{"formula": "BaSrCoNiO₅", "sg": "Pmmm", "xc": "SevenNet-0 (machine-learned potential)", "remark": "doubtful: the cell and its end members may not have kept one structure", "ΔH_mix relative to Sr₂CoNiO₅ (P4/mmm) and Ba₂CoNiO₅ (P4/mmm) [meV/atom]": 7.204}